At the HSE06 on r2SCAN geometries level, a Zn atom (bonded to 4 O; 2.61 Å from the defect) at interstitial H (charge -1; as a hydroxyl; nearest metals Zn at 2.6 Å, Zn at 2.6 Å, In at 2.7 Å, Ga at 2.8 Å and Ga at 3.1 Å) in a-InGaZnO4 (low density, 4.75 g/cc) (remark: such values missed their lab check; a learned potential made the glass; metals trap two of the electrons, and in HSE06 such forms are almost never as stable as charge +1) shows a zinc-67 quadrupolar coupling C_Q of 30.1 MHz.